Al₃As₂Sb in Imm2; GGA-PBE; electron band mass: 0.33 mₑ
mercuric sulfate in F-43m; GGA-PBEsol; electron band mass: 0.44 mₑ
K2MnPI in Ima2, +2% biaxial strain in the (100) plane; GGA-PBE (remark: not the ground state; doubtful: the gap is so narrow that the bands may be inverted); electron band mass: 1.05 mₑ
CsCl-type potassium iodide; GLLB-SC; electron band mass: 0.34 mₑ [experiment: KI (NaCl structure, Fm-3m): electron mass 0.398 m_e (band mass, not polaron mass)]